Simulation summary

r2SCAN gives mode I cleavage on (100) in OSr [Fm-3m, No. 225] (interlayer spacing 2.58 Å at the cut, mixed Sr/O termination on both faces) a cleavage stress σ at an opening of 1.4 Å (unrelaxed) of 4.24 GPa, a cleavage stress σ at an opening of 1.9 Å (unrelaxed) of 2.21 GPa, a cleavage stress σ at an opening of 2.6 Å (unrelaxed) of 0.80 GPa and a cleavage stress σ at an opening of 3.6 Å (unrelaxed) of 0.12 GPa.